{"formula": "Ta2VOs", "sg": "Fm-3m", "case": "neutral Os vacancy, 32-atom cell", "xc": "PW91", "electronic DOS in a window of about ±0.4 eV centered on the Fermi energy [states/eV per atom]": 0.860}